Computed values

When the reaction O-H* + AlCl3 → O-AlCl2* + HCl (first ligand exchange) on OH-terminated β-Ga$_2$O$_3$(010) with 5.8 terminal OH/nm² plus 5.8 bridging OH/nm² (slab model with a 1.37 nm² lateral cell) is calculated with r²SCAN+rVV10 (remark: not checked against measurements), the adsorption energy before reaction (negative if bound) is -2.48 eV, the ΔE$_{rxn}$ from the separated reactants to the separated products is -1.63 eV, the overall reaction energy at the best site found, separated reactants to separated products is -2.47 eV, the reaction energy to the adsorbed product state, referenced to the separated reactants, before desorption is -2.13 eV and the E$_{des}$ (product) is 0.50 eV.

We ran DFT-r2SCAN on O vacancy close to the GaN(0001)/HfO$_2$ interface (Ga-face (0001) GaN/a-HfO$_2$ interface 1, site 3.0 Å into the HfO$_2$, bonded to 3 Hf) (remark: one site in one model; one charge is only metastable; the glass itself may hold the carrier; the defect moves or rebonds away from this site; a lower structure may be missing; the same calculation in HSE06 missed its lab check) and found that its thermodynamic charge transition level ε(+2/0) referenced to the GaN valence band maximum is 3.32 eV.